{"compound": "TaNbP₂", "space_group": "Imm2", "system": "[100] axis strained uniaxially by +1%", "method": "r²SCAN", "energy relative to the unstrained cell [meV/atom]": 1.108, "uniaxial stress, positive in tension [GPa]": 2.349}
{"compound": "WMoO₆", "system": "2D sheet, both in-plane lattice constants changed by +2.4%", "method": "PET-OMAD-S (machine-learned potential)", "energy relative to the unstrained cell [meV/atom]": 18.33, "mean in-plane stress, positive in tension [N/m]": 6.767}